According to GGA-PBEsol, ZrIn<sub>3</sub>N<sub>4</sub> in Pm-3m has a D<sub>calc</sub> of 8.055 g/cm³, an avg. NN distance r<sub>NN</sub> of 2.331 Å, a lattice constant a of 4.663 Å, a mean separation ⟨d⟩ between zirconium and its 6 closest neighbors of 2.331 Å and a mean separation ⟨d⟩ between indium and its 6 closest neighbors of 2.331 Å. At the r²SCAN level, rock salt scandium nitride (-1% uniaxial deformation along [001]) shows a D<sub>calc</sub> of 4.328 g/cm³, an avg. NN distance r<sub>NN</sub> of 2.227 Å, a shortest Sc–X distance (X in the first shell) of 2.227 Å, a maximum first-shell bond length around scandium of 2.254 Å and an average transverse strain of 0.215 %. As measured, unstrained ScN (cubic, Fm-3m) has a density of 4.21 g/cm³ (theoretical (fully dense) density).